Simulation summary

NH2 on the (0001) surface of ruthenium precovered with 11.8 fluorine atoms per nm², A = 1.02 nm² / rev-vdW-DF2 / shortest bond from adsorbate N to surface Ru 2.05 Å / longest N-H bond length within the adsorbate 1.04 Å